Calculated properties

* amorphous Si3N4 surface with 4.3 NH2 nm⁻² and 4.3 NH nm⁻², reaction Mo(CO)6 → MoC6O6(NH2)* (in which the surface's Si-N bond parts, with what it took from the surface in brackets) at a full inhibitor layer of hexafluoroacetylacetone (enol) (bound by Hhfac + NH2* → C5HO2F6* + NH3; 1.7 per nm²), less one molecule per cell,, A = 1.16 nm², P = 10 Pa: transition-state theory on HSE06-D3(BJ)//r2SCAN+rVV10 (remark: not checked against measurements; its edge-sharing tetrahedra may be unusually reactive; one patch of a glass that a learned potential made; the slab has a lower form; with estimated vibrations) log10 of the forward rate constant from the adsorbed state (s⁻¹) at 250 °C -3.3
* a-Al2O3 slab with 7.2 surface OH per nm², reaction [C3H7O]* + MoO2Cl2 → Cl* + [C3H7O]MoO2Cl at a full inhibitor layer of isopropanol (bound by iPrOH + OH* → C3H7O* + H2O; 3.6 per nm²), A = 1.11 nm², P = 10 Pa: transition-state theory on rev-vdW-DF2//r2SCAN+rVV10 (remark: not checked against measurements; from a constrained structure, not a true saddle; one patch of a glass that a learned potential made; the constraint may raise the top; the slab has a lower form; the true top may be higher; with estimated vibrations) log10 of the forward rate constant from the adsorbed state (s⁻¹) at 400 °C 8.6
* amorphous SiO2 with 4.1 OH per nm², reaction O-[C5H13O2Si]* + MoCl5 → O-MoCl4* + [C5H13O2Si]Cl at a full inhibitor layer of trimethoxy(propyl)silane (bound by Si(nPr)(OMe)3 + H* → SiC5H13O2* + CH4O; 2.8 per nm²), less one molecule per cell,, 1.45 nm² cell, gas at 10 Pa: transition-state theory on rev-vdW-DF2//r2SCAN+rVV10 (remark: not checked against measurements; one patch of a glass that a learned potential made; the slab has a lower form; with estimated vibrations) log10 of the forward rate constant from the adsorbed state (s⁻¹) at 400 °C -4.8
* pristine W(110), reaction BuPO3H2 → C4H10O3P* + H* (by C-H scission; BuPO3H2 = butylphosphonic acid), A = 1.13 nm², P = 10 Pa: transition-state theory on rev-vdW-DF2//r2SCAN+rVV10 (remark: this method missed its lab check on sticking probabilities; with estimated vibrations) log10 of the forward rate constant from the adsorbed state (s⁻¹) at 250 °C 6.6
* a-HfO2 slab with 6.7 surface OH per nm², reaction [C5H9O2]* + HfCp(NMe2)3 → NMe2* + [C5H9O2]Hf(C5H5)(NMe2)2* (HfCp(NMe2)3 = (cyclopentadienyl)tris(dimethylamido)hafnium) at a full inhibitor layer of pivalic acid (bound by tBuCOOH + OH* → C5H9O2* + H2O; 3.3 per nm²), A = 1.19 nm², P = 10 Pa: transition-state theory on optB88-vdW//r2SCAN+rVV10 (remark: not checked against measurements; from a constrained structure, not a true saddle; one patch of a glass that a learned potential made; with estimated vibrations) log10 of the forward rate constant from the adsorbed state (s⁻¹) at 250 °C -20.1
* pristine Ru(0001), reaction [C5HF6O2]* + HfCl4 → Cl* + [C5HF6O2]HfCl3* at a full inhibitor layer of hexafluoroacetylacetone (enol) (bound by Hhfac → C5HO2F6* + ½ H2; 2.5 per nm²), A = 1.57 nm², P = 10 Pa: transition-state theory on optB88-vdW//r2SCAN+rVV10 (remark: not checked against measurements; from a constrained structure, not a true saddle; the top may be a constrained point on the way into the layer; with estimated vibrations) log10 of the forward rate constant from the adsorbed state (s⁻¹) at 250 °C 3.3
* pristine Pt(111), reaction Mo(MeCp)(CO)2(NO) → Mo(MeCp)(CO)2* + NO* (Mo(MeCp)(CO)2(NO) = dicarbonyl(methylcyclopentadienyl)(nitrosyl)molybdenum), A = 1.07 nm², P = 10 Pa: transition-state theory on optB88-vdW//r2SCAN+rVV10 (remark: r2SCAN+rVV10 missed its lab check on sticking probabilities; its electronic state is in doubt) log10 of the forward rate constant from the adsorbed state (s⁻¹) at 250 °C 11.2
* Cu2O(100) surface bearing 5.6 bridging OH groups per nm², representing the native oxide of copper, reaction MoF6 → MoF5* + F*, A = 1.43 nm², P = 10 Pa: transition-state theory on optB88-vdW//r2SCAN+rVV10 (remark: r2SCAN+rVV10 missed its lab check on sticking probabilities; a spin crossing wasn't calculated; a structure isn't fully relaxed; an electron probably moves on adsorption; the adsorbed molecule is an ion; with estimated vibrations) log10 of the forward rate constant from the adsorbed state (s⁻¹) at 250 °C 3.0
* pristine TiN(100), reaction MoCp2H2 → C10H11Mo* + H* (by C-H scission, with the H going to the surface's N; MoCp2H2 = bis(cyclopentadienyl)dihydridomolybdenum), A = 1.16 nm², P = 10 Pa: transition-state theory on optB88-vdW//r2SCAN+rVV10 (remark: r2SCAN+rVV10 missed its lab check on sticking probabilities; a higher saddle may lie on the way; crowded by its periodic images; the adsorbed molecule has a nearly broken bond; with estimated vibrations) log10 of the forward rate constant from the adsorbed state (s⁻¹) at 250 °C 1.0
* pristine Cu(111), reaction [C4H9S]* + Hf(NMe2)4 → NMe2* + [C4H9S]Hf(NMe2)3* (Hf(NMe2)4 = tetrakis(dimethylamido)hafnium) at a full inhibitor layer of diethyl sulfide (bound by Et2S → C4H9S* + ½ H2; 2.7 per nm²), less one molecule per cell,, A = 1.48 nm², P = 10 Pa: transition-state theory on optB88-vdW//r2SCAN+rVV10 (remark: not checked against measurements; with estimated vibrations) log10 of the forward rate constant from the adsorbed state (s⁻¹) at 250 °C -7.6
* hydroxylated monoclinic ZrO2(-111), with 4.5 bridging OH per nm², reaction O-H* + RuCpEt(CO)2 → O-Ru(C5H5)(CO)2* + C2H6 (RuCpEt(CO)2 = dicarbonyl(cyclopentadienyl)(ethyl)ruthenium), 1.33 nm² cell, gas at 10 Pa: transition-state theory on ωB97M-V//r2SCAN+rVV10 (remark: r2SCAN+rVV10 missed its lab check on sticking probabilities; the saddle may be that of another motion; with estimated vibrations) log10 of the forward rate constant from the adsorbed state (s⁻¹) at 250 °C -2.8